compound	space group	case	method	remark	result
gas-phase dissociative ionization e⁻ + SeMe(CF3) → SeMe + CF3⁺ + 2 e⁻	-	-	ωB97M-V//ωB97X-D3(BJ)	not checked against measurements	thermochemical threshold energy at 0 K 11.69 eV
initially clean Ag(111) after adsorption of 6.9 I atoms per nm²	-	0.86 nm^2 surface supercell	r2SCAN+rVV10	a rebuilt layer, which a real surface needn't reach; from a provisional projection	mean ICOHP of the intact back bonds to Ag before the modification (lifted surface Ag bonded to 3 I of the added atoms) -0.67 eV; mean ICOHP of the intact back bonds to Ag after the modification (lifted surface Ag bonded to 3 I of the added atoms) -0.55 eV
reaction Zr(N(CH3)2)(Cp)* → Zr(N(CH3)2)* + (Cp)* on Si-terminated ZrSi2(021) (axes c < a < b)	-	-	optB88-vdW//rev-vdW-DF2	the same calculation in rev-vdW-DF2 missed its lab check; the barrier may be too low, as DFT didn't follow the whole path; a much lower path may exist	activation barrier from the adsorbed reactant 1.76 eV
anatase titanium(IV) oxide	I41/amd	F_O–Al_Ti, lowest formation energy configuration for each q	r2SCAN meta-GGA	not checked against measurements	relaxation volume (charge 0) -2.8 Å³; slope of the formation energy with tensile biaxial strain in the (001) plane (charge 0) 21 meV/%; slope of the formation energy with tensile strain under uniaxial stress along [100] (charge 0, minimum over orientations) 3 meV/%; slope of the formation energy with tensile strain under uniaxial stress along [100] (charge 0, maximum over orientations) 14 meV/%
an adlayer of NO on Si-terminated TiSi(210) (axes b < c < a)	-	0.97 nm² cell	rev-vdW-DF2	not checked against measurements; the surface itself rearranges; at best metastable in rev-vdW-DF2; lies above a mixture of thinner and denser layers in rev-vdW-DF2	mean adsorption energy per adsorbate (negative if bound) (8.2 per nm²) -2.45 eV; mean adsorption energy per adsorbate (negative if bound) (10.3 per nm²) -2.20 eV
methylated amorphous SiO2 with 2.8 Si-CH3/nm² and 1.4 OH/nm² (model of SiOCH)	-	reaction Co(CO)3(NO) → Co(CO)2(NO)* + CO, 1.45 nm² slab cell, gas phase at 10 Pa	transition-state theory on ωB97M-V//r2SCAN+rVV10	not checked against measurements; its electronic state is in doubt; one patch of a glass that a learned potential made; the slab may have a lower form	Arrhenius activation energy of desorption of the gaseous product (250 °C) 0.26 eV; log10 of the rate constant of desorption of the gaseous product in s⁻¹ (250 °C) 12.2
CH3CC adsorbed on Si-terminated Mo3Si(110)	-	-	rev-vdW-DF2	-	shortest bond from adsorbate C to surface Si 1.92 Å; shortest bond from adsorbate C to surface Mo 2.09 Å; longest C-C bond length within the adsorbate 1.50 Å; C-H bond length within the adsorbate 1.10 Å
the reaction BCl3* → BCl2* + Cl* on Mo(321) precovered with 23.4 B per nm²	-	1.11 nm² cell	rev-vdW-DF2	this method missed its lab check on clean surfaces' barriers; the layer has a lower arrangement that the search missed; the saddle has no imaginary mode on a rigid slab; the surface itself rearranges; counts from the reactant's rearranged layer	energy of the transition state relative to the gas-phase reactant -0.92 eV